Compound & Space group & System & Functional & Remark & Excess energy over the bulk crystal (0 K) [eV/atom] & Excess energy per nominal surface area (0 K) [J/m²] \\
\hline
cubic Ir & #225 & free-standing (100) slab, 0.19 nm thick,, thickness of 1 atomic plane & PBEsol on rescaled r²SCAN geometries & not checked against measurements; the relaxation wasn't fully converged & 3.273 & 3.57 \\
cubic RhSi & #198 & suspended 0.46 nm diameter [100]-oriented nanowire, modeled as a periodic Rh$_{3}$Si$_{3}$ cell of 6 atoms & RPBE on rescaled r²SCAN geometries & not checked against measurements; partly reconstructed from the ideal cut & 1.070 & 1.49 \\
NiSi & Pnma & free-standing 1.26 nm diameter [001] nanowire, 58 atoms per repeat, as Ni29Si29 & DFT (r2SCAN) & not checked against measurements; partly reconstructed from the ideal cut & 0.482 & 2.04 \\
cubic RhAl & #221 & suspended 0.57 nm diameter [111]-oriented nanowire, modeled as a periodic Al$_{5}$Rh$_{5}$ cell of 10 atoms & DFT (r2SCAN) & not checked against measurements & 1.469 & 2.54 \\
cubic Co & #225 & free-standing (111) slab, 1.8 nm thick,, 9 ML thick & RPBE on rescaled PBEsol geometries & not checked against measurements & 0.140 & 1.84 \\
orthorhombic PtSi & #62 & suspended 0.64 nm diameter [100]-oriented nanowire, modeled as a periodic Pt$_{6}$Si$_{6}$ cell of 12 atoms & DFT (r2SCAN) & not checked against measurements; partly reconstructed from the ideal cut & 0.908 & 1.54 \\
cubic CoSi$_{2}$ & #225 & free-standing (111) slab, 2.45 nm thick,, 24 atomic layers, Si termination top and bottom, bulk-truncated d$_{12}$(Si–Co) = 0.77 Å & RPBE on rescaled r²SCAN geometries & not checked against measurements & 0.087 & 1.33 \\
cubic Al & #225 & suspended 1.51 nm diameter [100]-oriented nanowire, 45 atoms/cell & DFT (r2SCAN) & not checked against measurements & 0.311 & 1.19 \\
TiSi & Pnma & free-standing 0.56 nm diameter [010] nanowire, 6 atoms per repeat, as Ti3Si3 & RPBE on rescaled r²SCAN geometries & not checked against measurements & 1.328 & 1.97 \\
cubic Pt & #225 & suspended 0.93 nm diameter [111]-oriented nanowire, 31 atoms/cell & r²SCAN on rescaled PBEsol geometries & not checked against measurements & 0.901 & 2.21 \\
tetragonal MoSi$_{2}$ & #139 & suspended 1.26 nm diameter [100]-oriented nanowire, modeled as a periodic Mo$_{10}$Si$_{20}$ cell of 30 atoms & RPBE on rescaled r²SCAN geometries & not checked against measurements & 0.577 & 2.15 \\
cubic NiAl & #221 & suspended 0.79 nm diameter [100]-oriented nanowire, modeled as a periodic Al$_{6}$Ni$_{6}$ cell of 12 atoms & PBEsol on rescaled r²SCAN geometries & not checked against measurements & 0.858 & 2.32 \\